Calculated properties

(101) face of alpha-cristobalite SiO₂ carrying 4.9 hydroxyls per square nanometre as single silanols, O atom (in C3H7O2V; bonded to V) of the adsorbed product of the step O-VO(OiPr)2* + H → O-VO(OiPr)* + iPrOH (earlier: VO(OiPr)3 binds at O-H and loses OiPr as iPrOH), adsorbed at a surface density of 0.61 × 10¹⁴ per cm²; r²SCAN ΔSCF on r²SCAN+rVV10 geometries (remark: not checked against measurements; the product may have lower forms); core-level O 1s binding-energy shift (relative to O bonded to V in gaseous VO(OiPr)3): -0.26 eV; initial-state part of the O 1s shift (relative to O bonded to V in gaseous VO(OiPr)3): 0.02 eV; final-state (screening) part of the O 1s shift (relative to O bonded to V in gaseous VO(OiPr)3): -0.28 eV
amorphous In-Ga-Zn oxide (In:Ga:Zn = 5:1:6), O atom (of a hydroxyl; neighbours Zn at 1.98 Å (which has 4 O), Zn at 2.00 Å (4 O), In at 2.20 Å (5 O); H at 1.007 Å; 1.01 Å from the defect) at interstitial H (charge +1; as a hydroxyl; nearest metals Zn at 2.4 Å, Zn at 2.4 Å, In at 2.6 Å, Ga at 2.7 Å and In at 2.9 Å); HSE06 ΔSCF on r²SCAN geometries (remark: a learned potential made the glass; without the cell's charged background, about 0.2 eV higher per unit of positive charge); core-level O 1s binding-energy shift (relative to its element's mean in the defect-free film): 2.06 eV
Ga₂O₃ (amorphous), O atom (neighbours Ga at 1.86 Å (which has 5 O), Ga at 1.86 Å (4 O), Ga at 1.89 Å (5 O)), undefected host, quenched structure no. 8; r²SCAN ΔSCF (remark: not checked against measurements; a learned potential made the glass); core-level O 1s binding-energy shift (relative to its element's mean in the defect-free film): -0.19 eV
amorphous gallium-zinc oxide (1:1 Ga:Zn), O atom (neighbours Ga at 1.81 Å (which has 4 O), Zn at 1.91 Å (4 O), Zn at 1.96 Å (4 O); 2.28 Å from the defect) at an O vacancy (charge +2; the missing O was bonded to 2 Ga and 1 Zn; nearest metals Ga at 2.0 Å, Ga at 2.1 Å, Zn at 2.1 Å, Ga at 2.2 Å and Ga at 3.2 Å); r²SCAN ΔSCF (remark: not checked against measurements; a learned potential made the glass; includes a lasting rearrangement of the glass; without the cell's charged background, about 0.2 eV higher per unit of positive charge); core-level O 1s binding-energy shift (relative to its element's mean in the defect-free film): -0.33 eV
bare β-Si3N4(10-10), O atom (bonded to H and C, and to Si of the surface) of intact adsorbed EtOH, coverage 0.76 per nm²; PBEsol ΔSCF on r²SCAN+rVV10 geometries (remark: not checked against measurements; a bond of the surface opens); core-level O 1s binding-energy shift (relative to O bonded to H and C in gaseous EtOH): 2.87 eV
non-crystalline SiO₂ layer over a non-crystalline InGaZnO₄ underlayer, O atom (bonded to 1 H at 0.97 Å and 2 In at 2.09 to 2.17 Å; bonded to the added H; 0.9 Å into the amorphous InGaZnO4 from the interface) at a Ga vacancy with added 3 H (charge 0; 3.0 Å into the amorphous InGaZnO4 from the interface) in a stack; HSE06 ΔSCF (remark: atoms' shifts narrowly missed their lab check; one small model of the interface; includes a wider rearrangement of the stack; an unsure alignment; atoms move off their sites); core-level O 1s binding-energy shift (relative to the same atom without the defect): 1.38 eV
OH-terminated amorphous HfO₂ (6.7 OH nm⁻²), O atom (in C7H12HfNO; bonded to H and Hf, and to Hf of the surface) of the adsorbed product of the step O-Hf(C5H5)(NMe2)2* + H2O → O-Hf(C5H5)(NMe2)(OH)* + HNMe2 (earlier: HfCp(NMe2)3 binds at O-H and loses NMe2 as HNMe2), adsorbed at a surface density of 0.84 × 10¹⁴ per cm²; PBEsol ΔSCF on r²SCAN+rVV10 geometries (remark: not checked against measurements; one small patch, and a learned potential made the glass; the product may have lower forms); core-level O 1s binding-energy shift (relative to O bonded to 2 H in gaseous H2O): -3.54 eV
In-Ga-Zn oxide (amorphous, 1:2:1 metal atomic ratio), O atom (neighbours Ga at 1.84 Å (which has 4 O), Ga at 1.89 Å (4 O), Zn at 2.01 Å (4 O); H at 2.19 Å; 2.19 Å from the defect) at interstitial H (charge -1; as H on metal; nearest metals In at 1.7 Å, Ga at 1.8 Å, Ga at 2.5 Å, Zn at 3.1 Å and Ga at 3.4 Å); HSE06 ΔSCF on r²SCAN geometries (remark: not checked against measurements; a learned potential made the glass; usually not the lowest form at this charge; includes a lasting rearrangement of the glass; without the cell's charged background, about 0.2 eV higher per unit of positive charge); core-level O 1s binding-energy shift (relative to its element's mean in the defect-free film): -0.48 eV
In-Ga-Zn oxide (amorphous, 4:1:1 metal atomic ratio), O atom (neighbours In at 2.10 Å (which has 6 O), In at 2.22 Å (6 O), In at 2.24 Å (6 O), In at 2.30 Å (5 O); 2.74 Å from the defect) at an O vacancy holding one H (charge -1; as H on metal; the missing O was bonded to 4 In; nearest metals In at 1.9 Å, In at 1.9 Å, In at 2.2 Å, In at 2.7 Å and In at 3.9 Å); r²SCAN ΔSCF (remark: not checked against measurements; a learned potential made the glass; it may ionize in a larger cell; metals trap two of the electrons, and in HSE06 such forms are almost never as stable as charge +1; without the cell's charged background, about 0.2 eV higher per unit of positive charge); core-level O 1s binding-energy shift (relative to its element's mean in the defect-free film): -0.26 eV
Al₀.₂₅Ga₀.₇₅N(0001) with an overlayer of Al₂O₃, O atom (bonded to 3 Al at 1.74 to 1.79 Å; 2.9 Å from the defect's centre; 1.2 Å into the amorphous Al2O3 from the interface at the N face (000-1) of Al0.25Ga0.75N) at an N dangling bond (backed by three Al) with S in place of the N (charge 0; 0.7 Å into the Al0.25Ga0.75N from the interface at the N face (000-1) of Al0.25Ga0.75N) in a stack; HSE06 ΔSCF (remark: atoms' shifts narrowly missed their lab check; one small model of the interface; the glass has partly ordered); core-level O 1s binding-energy shift (relative to the mean line inside the amorphous Al2O3 without the defect): 0.54 eV
In-Ga-Zn oxide (amorphous, 5:1:3 metal atomic ratio), O atom (neighbours Ga at 1.81 Å (which has 4 O), In at 2.10 Å (5 O), In at 2.16 Å (6 O)), undefected host, quenched structure no. 5; LAK ΔSCF on r²SCAN geometries (remark: not checked against measurements; a learned potential made the glass); core-level O 1s binding-energy shift (relative to its element's mean in the defect-free film): 0.20 eV
amorphous indium-zinc oxide (2:1 In:Zn), O atom (of a hydroxyl; neighbours Zn at 1.96 Å (which has 4 O), In at 2.12 Å (6 O); H at 0.990 Å; 0.99 Å from the defect) at interstitial H (charge -1; as a hydroxyl; nearest metals In at 2.5 Å, Zn at 2.5 Å, In at 2.6 Å, In at 2.7 Å and In at 3.0 Å); HSE06 ΔSCF on r²SCAN geometries (remark: a learned potential made the glass; it may ionize in a larger cell; metals trap two of the electrons, and in HSE06 such forms are almost never as stable as charge +1; without the cell's charged background, about 0.2 eV higher per unit of positive charge); core-level O 1s binding-energy shift (relative to its element's mean in the defect-free film): 0.42 eV
amorphous gallium-zinc oxide (2:1 Ga:Zn), O atom (of a hydroxyl; neighbours Zn at 1.98 Å (which has 4 O), Ga at 2.03 Å (5 O); H at 0.968 Å; 0.97 Å from the defect) at interstitial H (charge +1; as a hydroxyl; nearest metals Zn at 2.3 Å, Ga at 2.4 Å, Zn at 2.8 Å, Ga at 3.0 Å and Ga at 3.1 Å); r²SCAN ΔSCF (remark: a learned potential made the glass; without the cell's charged background, about 0.2 eV higher per unit of positive charge); core-level O 1s binding-energy shift (relative to its element's mean in the defect-free film): 0.68 eV
hexagonal La₂O₃ (P3̄m1, no. 164), complex formed by F substituting for O and Sr substituting for La, charge 0, on the O site with 6 La at 2.73 Å, atom: O with 3 La at 2.33 to 2.42 Å and 1 Sr at 2.40 Å, 2.4 Å from the defect; PBEsol ΔSCF on r²SCAN geometries (remark: such values missed their lab check); core-level O 1s binding-energy shift (relative to the same site in the perfect crystal): -0.12 eV; core-level O 1s binding-energy shift (relative to the mean over O's sites in the perfect crystal): 0.00 eV
bare In0.5Ga0.5As(110), O atom (bonded to 2 H, and to Ga of the surface) of intact adsorbed H2O, coverage 0.69 per nm²; HSE06 ΔSCF on r²SCAN+rVV10 geometries (remark: not checked against measurements; the alloy is an ordered stand-in); core-level O 1s binding-energy shift (relative to O bonded to 2 H in gaseous H2O): -1.41 eV
clean (111)-oriented Cu₂O surface, O atom (in CH3O3S; bonded to S, and to Cu of the surface) of reacted MeSO3H (split into CH3O3S (on Cu) and H (on O)), adsorbed at a surface density of 0.81 × 10¹⁴ per cm²; r²SCAN ΔSCF on r²SCAN+rVV10 geometries (remark: not checked against measurements; another termination may be more stable; the surface is metastable, as it has a lower form; includes a rearrangement of the slab; other products may be lower); core-level O 1s binding-energy shift (relative to O bonded to S in gaseous MeSO3H): -1.33 eV; initial-state part of the O 1s shift (relative to O bonded to S in gaseous MeSO3H): 0.84 eV; final-state (screening) part of the O 1s shift (relative to O bonded to S in gaseous MeSO3H): -2.17 eV